{"formula": "Al4NP3", "sg": "Cm", "xc": "SOGGA", "hole mass (harmonic mean over directions) [m_e]": 0.362, "shear modulus (Hill average) [GPa]": 50.16, "Young's modulus (Hill average) [GPa]": 129.3, "highest zone-centre vibration of the computed cell [cm⁻¹]": 637.1, "Poisson's ratio (Hill average)": 0.289, "Vickers hardness (empirical estimate) [GPa]": 7.573}
{"formula": "Pb3Zr2HfO9", "sg": "P3m1", "xc": "AM05", "hole mass (harmonic mean over directions) [m_e]": 0.954}
{"formula": "Na2ZnO2", "sg": "I4/mmm", "xc": "PBEsol", "remark": "doubtful", "hole mass (harmonic mean over directions) [m_e]": 1.911}
{"formula": "Li2PtO3", "sg": "C2/m", "xc": "PBEsol", "remark": "doubtful: two programs disagree under PBEsol", "hole mass (harmonic mean over directions) [m_e]": 2.317}
{"formula": "HfZr2N4", "sg": "Cm", "xc": "LDA", "remark": "doubtful", "hole mass (harmonic mean over directions) [m_e]": 0.693}
{"formula": "MgZnSi2Sb3P", "sg": "P1", "xc": "r2SCAN", "hole mass (harmonic mean over directions) [m_e]": 0.191, "energy of mixing from MgZnSi2P4 and MgZnSi2Sb4 in the I-4 structure [meV/atom]": 26.41}
{"formula": "InAsO4", "sg": "I-4", "xc": "TASK", "remark": "doubtful", "hole mass (harmonic mean over directions) [m_e]": 4.874}
{"formula": "CsAg3Se2", "sg": "P-3m1", "xc": "MGGAC", "hole mass (harmonic mean over directions) [m_e]": 0.631}
{"formula": "SnGe2SiS8", "sg": "P-4", "xc": "PBEsol+D3(BJ)", "remark": "doubtful", "hole mass (harmonic mean over directions) [m_e]": 1.385}
{"formula": "KHBr2", "sg": "I4/mcm", "xc": "PBEsol", "hole mass (harmonic mean over directions) [m_e]": 0.965, "shear modulus (Hill average) [GPa]": 7.36, "Young's modulus (Hill average) [GPa]": 18.68, "elastic constant C11 [GPa]": 27.07, "elastic constant C12 [GPa]": 14.00}
{"formula": "Al4Sn2TeS", "sg": "I-4", "xc": "PBEsol", "remark": "doubtful", "hole mass (harmonic mean over directions) [m_e]": 0.505}
{"formula": "YLuSi2O7", "sg": "C2", "xc": "LDA", "hole mass (harmonic mean over directions) [m_e]": 2.582, "energy of mixing from Y2Si2O7 and Lu2Si2O7 in the C2/m structure [meV/atom]": -0.509}
{"formula": "Ag2CdTiSe2Te2", "sg": "Fmm2", "xc": "r2SCAN", "hole mass (harmonic mean over directions) [m_e]": 0.663}
{"formula": "RbBaSrTlI6", "sg": "R3", "xc": "r2SCAN", "remark": "doubtful", "hole mass (harmonic mean over directions) [m_e]": 2.595}
{"formula": "Cd2Zn3S3Se2", "sg": "R3m", "xc": "PBEsol", "hole mass (harmonic mean over directions) [m_e]": 0.332, "shear modulus (Hill average) [GPa]": 23.47, "Young's modulus (Hill average) [GPa]": 62.74, "elastic constant C11 [GPa]": 94.02, "elastic constant C12 [GPa]": 48.66}
{"formula": "Ba2SbCl", "sg": "R-3m", "xc": "rSCAN", "hole mass (harmonic mean over directions) [m_e]": 0.711}
{"formula": "CuAuC8N6", "sg": "Cm", "xc": "r2SCAN+D3(BJ)", "remark": "doubtful: it relaxed to a cell whose proportions differ from the given one's by over 8%", "hole mass (harmonic mean over directions) [m_e]": 2.139, "highest zone-centre vibration of the computed cell [cm⁻¹]": 2304, "energy of mixing from CuC4N3 and AuC4N3 in the Ima2 structure [meV/atom]": 28.42}
{"formula": "Ag2CaGeCl6", "sg": "R3", "xc": "PBEsol", "remark": "doubtful", "hole mass (harmonic mean over directions) [m_e]": 1.625}
{"formula": "Mg3ZnSi2O8", "sg": "P-3m1", "xc": "PBEsol", "remark": "doubtful", "hole mass (harmonic mean over directions) [m_e]": 1.907}
{"formula": "Cs3NbSeTe3", "sg": "R3m", "xc": "r2SCAN+D3(BJ)", "hole mass (harmonic mean over directions) [m_e]": 1.212}
{"formula": "SrCaNI", "sg": "P-3m1", "xc": "r2SCAN+SOC", "remark": "doubtful", "hole mass (harmonic mean over directions) [m_e]": 4.609}
{"formula": "Sr2SeH2", "sg": "I4/mmm", "xc": "MS2", "remark": "doubtful", "hole mass (harmonic mean over directions) [m_e]": 0.930}
{"formula": "KYSSe", "sg": "R3m", "xc": "LMBJ", "hole mass (harmonic mean over directions) [m_e]": 0.725}
{"formula": "Rb2TeCl4I2", "sg": "I4/m", "xc": "LAK", "hole mass (harmonic mean over directions) [m_e]": 1.362}